At the HSE06 on r2SCAN+rVV10 geometries level, antipolar Pbca-ZrO2 with 12.5% of the host cations replaced by yttrium and 6.25% by molybdenum (stress-free, one quasi-random Zr26Y4Mo2O64 cell) (remark: not checked against measurements) shows an energy referenced to the polar Pca21 structure of 6.3 meV per formula unit. According to r²SCAN, LiNbO3 (R3c) (LiNbO3-type structure, in tension along [10-1-1], other stresses relaxed) (remark: not checked against measurements) has a critical engineering strain ε_c at peak tensile stress of 8.8 %. According to HISS, Mg on Hf's site in HfZrO4 (Pc) (net spin 0 μB at charge 0 and 1 μB at charge -1) (remark: the same atoms are lower as another defect; one charge is never the lowest (negative U); one vibration describes it poorly; such values missed their lab check) has an effective phonon frequency ħΩ for charge state 0 in the 0/-1 configuration coordinate diagram of 86 meV and an effective phonon frequency ħΩ for charge state -1 in the 0/-1 configuration coordinate diagram of 38 meV. According to optB88-vdW//r2SCAN+rVV10, tricarbonyl(cycloheptatriene)molybdenum adsorbed on a full inhibitor layer of acetic acid (bound by AcOH + NH2* → C2H3O2* + NH3; 4.3 per nm²) on a-Si3N4 surface bearing 4.3 NH2 groups and 4.3 NH groups per nm² (1.16 nm² cell) (remark: not checked against measurements; one patch of a glass that a learned potential made; the slab has a lower form) has an energy of molecular adsorption, with negative values meaning bound of -1.07 eV.